Simulation summary

DFT-PBEsol gives the Ta$_{2}$W$_{3}$Mo$_{4}$ (11$\bar{2}$0) surface [P$\bar{3}$m1, trigonal] (4.5 Å film) an E$_{vac}$ − E$_{F}$ of 4.53 eV.
r2SCAN+D3(BJ) predicts that In$_{3}$Ga$_{5}$Se$_{6}$S$_{2}$ [Pm, monoclinic] has a unit-cell edge length a of 6.626 Å, a cell length b of 3.814 Å and a lattice parameter c of 16.26 Å.
DFT (r2SCAN) gives the RhAu$_{3}$Cu$_{4}$ (100) surface [C2/m, monoclinic] (6.0 Å film) a γ$_{surf}$ of 1.57 J/m².
DFT (r2SCAN) gives KFeAgF$_{6}$ [C2, monoclinic] an atomic volume of 16.7 Å³/atom.
DFT-PBEsol predicts that La$_{2}$PdCu$_{3}$As$_{4}$ [P$\bar{4}$m2, tetragonal] has a density of states within about 0.4 eV of the Fermi energy of 0.315 states/eV per atom.
DFT (r2SCAN) gives weberite Na$_{2}$NiCrF$_{7}$ a magnetic moment of 0.45 Bohr magnetons per atom.
hybrid DFT (HSE06) predicts that SrMgHfPt$_{2}$ [I$\bar{4}$m2, tetragonal] (remark: doubtful: it includes the strain energy of another functional's geometry) has a formation enthalpy of -0.88 eV/atom.
HISS gives Lu$_\text{Sc}$ in ScNi$_{2}$Al$_{2}$ [P4/nmm, tetragonal] (1 in 8) a density of states within about 0.4 eV of the Fermi energy of 0.435 states/eV per atom.